First-principles data

When the reaction [C4H7O2]* + Ru(tmm)(CO)3 → [C4H7O2]Ru(tmm)(CO)2* + CO (Ru(tmm)(CO)3 = tricarbonyl(trimethylenemethane)ruthenium) at a full inhibitor layer of butanoic acid (bound by nPrCOOH → C4H7O2* + ½ H2; 5.6 per nm²) on bare TiN(100) (1.78 nm² cell, gas at 10 Pa) is calculated with transition-state theory on optB88-vdW//r2SCAN+rVV10 (remark: not checked against measurements; from a constrained structure, not a true saddle; its electronic state is in doubt; with estimated vibrations), the log10 of the rate constant from the adsorbed state in s⁻¹ at 250 °C is -60.5.

We ran HSE06-D3(BJ)//r2SCAN+rVV10 on the reaction RuCp2 → Ru(C5H5)* + C5H5* (opening one of the surface's Si-O bonds; RuCp2 = bis(cyclopentadienyl)ruthenium) on dried amorphous SiO2, with strained, exposed Si and 1.4 free OH per nm² (1.45 nm² cell) (remark: not checked against measurements; one patch of a glass that a learned potential made; the slab has a lower form) and found that its energy of the adsorbed products relative to the separated reactants is -0.13 eV.

We ran transition-state theory on ωB97M-V//r2SCAN+rVV10 on the reaction Hf(NMe2)4 → Hf(NMe2)3* + NMe2* (Hf(NMe2)4 = tetrakis(dimethylamido)hafnium) at a full inhibitor layer of aniline (bound by aniline → C6H6N* + H*; 1.7 per nm²), less one molecule per cell, on bare amorphous HfO2 (1.19 nm² cell, gas at 10 Pa) (remark: not checked against measurements; from a constrained structure, not a true saddle; one patch of a glass that a learned potential made; the constraint may raise the top; the reference layer relaxed to a lower form; with estimated vibrations) and found that its k_B T² d ln k/dT for the reaction from the adsorbed state at 250 °C is 1.11 eV, its log10 of the rate constant from the adsorbed state in s⁻¹ at 250 °C is 2.4 and its decadic logarithm of the reaction probability per incident molecule at 250 °C is 0.0.

We ran r2SCAN+rVV10 on a full inhibitor layer of isopropanol (bound by iPrOH → C3H7O* + ½ H2) on Cu (111), bare (1.48 nm² supercell, coverage of 3.4 molecules/nm²) and found that its E_vac − E_F is 3.33 eV.

When the reaction HfCp(NMe2)3 → C11H22HfN3* + H* (by C-H scission; HfCp(NMe2)3 = (cyclopentadienyl)tris(dimethylamido)hafnium) at a full inhibitor layer of butyltrihydroxysilane (bound by Si(nBu)(OH)3 → SiC4H11O3* + ½ H2; 5.4 per nm²), less one molecule per cell, on W (110), bare (A = 1.48 nm², P = 10 Pa) is calculated with transition-state theory on rev-vdW-DF2//r2SCAN+rVV10 (remark: not checked against measurements; from a constrained structure, not a true saddle; the reference layer relaxed to a lower form; with estimated vibrations), the log10 of the rate constant from the adsorbed state in s⁻¹ at 250 °C is -51.4.

When the reaction MoO2Cl2 → MoO2Cl* + Cl* at a full inhibitor layer of (dimethylamino)trimethylsilane (bound by SiMe3(NMe2) → SiC5H14N* + ½ H2; 2.2 per nm²) on Ru (10-10), bare (cell footprint 0.92 nm²) is calculated with r2SCAN+rVV10 (remark: r2SCAN+rVV10's magnetism here may be an artefact), the d_TS(Mo–Cl), reacting atoms is 3.14 Å, the d_TS(Mo–Ru), reacting atoms is 3.07 Å and the d_TS(Cl–Ru), reacting atoms is 2.42 Å.

When bis(ethylcyclopentadienyl)ruthenium adsorbed on a full inhibitor layer of bis(dimethylamino)dimethylsilane (bound by SiMe2(NMe2)2 → SiC6H17N2* + ½ H2; 0.7 per nm²) on Co (0001), bare (cell footprint 1.47 nm²) is calculated with transition-state theory on optB88-vdW//r2SCAN+rVV10 (remark: not checked against measurements; with estimated vibrations), the E_a(molecular desorption, 250 °C) in the Arrhenius rate law is 1.07 eV, the log10 of the molecular desorption rate constant in s⁻¹ at 150 °C is 5.4, the log10 of the molecular desorption rate constant in s⁻¹ at 250 °C is 7.9 and the log10 of the molecular desorption rate constant in s⁻¹ at 350 °C is 9.5.